First-principles data

We ran DFT-PBEsol on BiInNi2 (space group Pmn21, #31) (uniaxial strain ∥ [010]: +3.6%, transverse dimensions constant) and found that its density of electronic states g(E) within roughly 0.2 eV on either side of the Fermi level is 0.641 states/eV per atom, its E_strain is 8.048 meV atom⁻¹ and its uniaxial stress (tension positive) is 4.159 GPa.